Computed values

With optB88-vdW, we obtain for ordered ZnS$_{0.5}$Se$_{0.5}$ (space group R3m) ((0001)-plane biaxial strain: +2%) an E$_{strained}$ − E$_{unstrained}$ of 6.431 meV per atom and an average of the two in-plane principal stresses (tension taken as positive) of 2.421 GPa.